Computed values

We ran Boltzmann equation in r2SCAN on N3VZn2 (Cmc21) and found that its κl,avg (300 K, phonon BTE, r2SCAN) is 27.56 W/(m·K), its smallest principal value of the lattice thermal conductivity tensor at room temperature from the Boltzmann transport equation with r²SCAN is 26.92 W/(m·K), its ratio of maximum to minimum directional lattice thermal conductivity at room temperature from the Boltzmann transport equation with the r2SCAN functional is 1.06, its average frequency-normalised phonon linewidth at room temperature (Boltzmann transport, r2SCAN) is 1.28 % and its fractional contribution of intermode tunnelling to κph at room temperature from the phonon Boltzmann equation in r2SCAN is 0.67 %.